First-principles data

According to r2SCAN+rVV10, Hf2PbC (P63/mmc) has an a-axis plasma energy ħω_p of 6.18 eV, a ħω_p,b of 6.18 eV, a Drude plasma frequency for E ∥ c of 3.12 eV and a max. eigenvalue of the ωp tensor of 6.18 eV.

At the r2SCAN+rVV10 level, Pt₂InTe₃ (P-3m1) shows an a-axis plasma energy ħω_p of 3.23 eV, a ħω_p,b of 3.23 eV, a Drude plasma frequency for E ∥ c of 2.46 eV and a max. eigenvalue of the ωp tensor of 3.23 eV.